Calculated properties

formula  system  method  remark  ⁴⁷Ti isotropic hyperfine coupling constant [MHz]  titanium-47 axial hyperfine parameter b, defined by A∥ = a + 2b [MHz]
anatase TiO2  Fe_Ti, charge +1, spin 3/2, about D2d symmetry, nucleus: Ti with 6 O at 1.91 to 2.01 Å, 3.8 Å from the atom with the most spin, mean of 4 alike  HSE  hardly checked against measurements for such a metal; a lower, rearranged state exists  -0.42  -0.07